crystal, space group, case, functional, V/N [Å³/atom]
tetragonal CrPt2Cd, No. 123, -2.4% uniaxial strain along [110], r²SCAN, 15.6